HSE06 on r²SCAN+rVV10 geometries predicts that a vacuum-separated Hf0.5Zr0.5O2 (-101) slab containing 5 cation layers and constructed from the monoclinic structure (space group P21/c) (Hf and Zr alternating from plane to plane, clean and uncapped) (remark: this method missed its lab check; the k-mesh can miss a band edge) has an ionisation energy (from the bulk band edge, face with the higher vacuum level) of 7.80 eV and an ionisation energy (from the bulk band edge, face with the lower vacuum level) of 7.76 eV.
harmonic transition-state theory on RPBE//rev-vdW-DF2 gives surface decomposition of SiBr2CH3* to SiBrCH3* + Br* on the Si termination of tetragonal-phase WSi2(112) (remark: no saddle, as the path falls straight to the products) a log10 of the forward rate constant in s⁻¹ (200 °C) of 4.6, a log10 of the forward rate constant in s⁻¹ (300 °C) of 5.9, a log10 of the forward rate constant in s⁻¹ (400 °C) of 6.9 and a log10 of the backward rate constant in s⁻¹ (300 °C, per site at unit coverages) of 3.6.